| Crystal | Space group | System | Theory | Result |
|---|---|---|---|---|
| In2ZrF6 | #164 | -3.6% biaxial strain in the (0001) plane | rVV10 | cell volume per atom 17 Å3/atom |
| InBiO4 | #65 | +0.75% biaxial strain in the (001) plane | SevenNet-l3i5 (machine-learned potential) | cell volume per atom 14 Å3/atom |
| TiIrRhPt | #47 | - | r2SCAN | longest Pt–X distance (X = first-shell neighbor) 2.745 Å |
| CaAuAg | #44 | - | HSE03 | lowest q = 0 optical phonon frequency ν_opt (minus sign if imaginary) 48.89 cm^-1 |